When the gas-phase oxidative addition NiCl2 + NH3 → NiH(NH2)Cl2 is calculated with ωB97X-D3(BJ) (ωB97X-V for some structures), the activation entropy ΔS‡ at 298 K and 1 bar for the singlet pathway from isolated reactants is -143.6 J/(mol K) and the vibrational zero-point component of Δ‡H on the singlet PES referenced to the separated reactants is -3.5 kJ/mol. When lutetium-doped zinc blende Al$_{0.83}$Sc$_{0.17}$N, 12.5 at.% on the cation sublattice (stress-free, one quasi-random Al34Sc8Lu6N48 cell) is calculated with HSE06 on r2SCAN+rVV10 geometries (remark: this method missed its lab check), the calculated bandgap (counting any defect levels) is 4.1 eV. When an 8-layer stack of BN in Ab Bc Ca Ab Bc Ca Ab Bc stacking (sites lettered from the bottom, anions in capitals) is calculated with rev-vdW-DF2 with spin-orbit coupling (remark: not checked against measurements), the layer-resolved VBM weight (layer 6, numbered bottom to top) is 0.00 %, the layer-resolved VBM weight (layer 7, numbered bottom to top) is 0.00 %, the layer-resolved VBM weight (layer 8, numbered bottom to top) is 0.00 %, the CB edge position (M point) vs. top vacuum level is -1.608 eV, the layer 1 character of the conduction-band minimum (bottom layer = 1) is 0.00 % and the layer 2 character of the conduction-band minimum (bottom layer = 1) is 0.00 %. When gaseous SeOCl (name: chlorooxoselenium) is calculated with ωB97M-V without VV10//ωB97X-D3(BJ), the μ is 2.41 D. We ran CCSD(T)//ωB97X-D3(BJ) on the electron-attachment-induced fragmentation of vapor-phase HOCl into ClO⁻ and neutral H (remark: not checked against measurements) and found that its 0 K thermochemical limit for the reaction is 1.78 eV. When an O atom (neighbours Ga at 1.82 Å (which has 3 O), Zn at 1.88 Å (4 O), Zn at 2.06 Å (4 O); 3.15 Å from the defect) at an O vacancy (charge +1; the missing O was bonded to 1 In, 2 Ga and 1 Zn; nearest metals Ga at 1.9 Å, Zn at 2.0 Å, In at 2.3 Å, Ga at 2.5 Å and Ga at 3.1 Å) in amorphous 1:2:1 indium-gallium-zinc oxide is calculated with DFT-r2SCAN (remark: a learned potential made the glass; this form is never the stable one in HSE06), the spin-up minus spin-down s-electron count in the atomic PAW sphere is 0.003 electrons and the on-site p spin magnetisation within the PAW radius is 0.061 electrons. When an O atom (bonded to 2 In and 1 Ga; 3.86 Å from the defect) at interstitial H (charge -1; as a hydroxyl; nearest metals Zn at 2.3 Å, In at 2.5 Å, In at 2.6 Å, In at 2.7 Å and In at 2.9 Å) in amorphous InGaZnO$_4$ generated with a cooling rate of 270 K/ps is calculated with DFT-r2SCAN (remark: not checked against measurements; a learned potential made the glass; metals trap two of the electrons, and in HSE06 such forms are almost never as stable as charge +1; without the cell's charged background, about 0.2 eV higher per unit of positive charge; with the core hole its sign may differ), the initial-state ΔBE(O 1s) vs. the O mean in the defect-free film is -0.27 eV and the initial-state O 1s core-level shift (CLS) from the same atom's binding energy in the pristine structure is -0.51 eV. When Co1 P1 Pd1 [#129] (r2SCAN structure) is calculated with HSE06 + Boltzmann transport with a constant mean free path (remark: the same calculation in r2SCAN missed its lab check; the mean Hall coefficient's sign depends on the scattering that is assumed), the ordinary R$_H$ (B ∥ a, B → 0, 295 K) is -14.3 ×10⁻¹⁰ m³/C, the ordinary Hall coefficient R$_0$ in the low-field limit (T = 295 K, H ∥ c, negative for electrons) is -11.7 ×10⁻¹⁰ m³/C and the direction-averaged initial slope dρ_H/dB of the ordinary Hall resistivity at 295 K (negative if electron-like) is -13.5 ×10⁻¹⁰ m³/C. We ran r2SCAN+rVV10 on the reaction InCH3(g) → InCH3* (adsorption of a growth species) on clean AlN(11$\bar{2}$0) slab (1.07 nm² cell) (remark: not checked against measurements) and found that its adsorption energy (negative if bound) is -2.44 eV. We ran r2SCAN+rVV10 on the etch step *Zr + *OH + HF(g) → *Zr-F + H2O(g) (HF turning OH into H2O) on monoclinic ZrO$_2$(001), hydroxylated, with 7.5 bridging OH groups per square nanometre (1.07 nm² cell) and found that its interatomic Zr-F distance in the activated complex (bond made by the reaction) is 2.49 Å, its interatomic O-H distance in the activated complex (bond made by the reaction) is 1.31 Å, its fluorine-hydrogen distance in the transition-state geometry, for the bond that breaks is 1.05 Å, its O–Zr distance at the saddle point, shorter of two bonds broken by the reaction is 2.17 Å, its O-Zr interatomic distance at the saddle point, longer of two bonds the reaction breaks is 2.43 Å and its lower limit of the imaginary vibrational frequency at the transition state is 64 cm^-1. We ran DFT-r2SCAN on an O atom (bonded to 3 In; 2.89 Å from the defect) at interstitial H (charge -1; as H on metal; nearest metals In at 1.9 Å, In at 1.9 Å, In at 2.8 Å, In at 3.0 Å and In at 3.3 Å) in amorphous InGaO_x (In/Ga = 2/1) (remark: such values missed their lab check; a learned potential made the glass; usually not the lowest form at this charge; includes a lasting rearrangement of the glass) and found that its ¹⁷O C_Q is 5.16 MHz and its quadrupole asymmetry parameter η is 0.32. When the reaction Cl* + H* → HCl(g) (recombinative desorption) at neighbouring atoms of two dimers in one row (Ge-Cl and Ge-H) on otherwise uncovered Si$_{0.75}$Ge$_{0.25}$(001)-2×1, commensurate with the silicon lattice at −1.0% strain (2.36 nm² cell) is calculated with RPBE//r2SCAN+rVV10 (remark: not checked against measurements; one random arrangement of the alloy), the reaction energy ΔE$_r$ to the isolated products is 1.10 eV, the reaction energy ΔE before by-product desorption, products adsorbed is 1.03 eV and the desorption energy of the gas-phase product is 0.07 eV.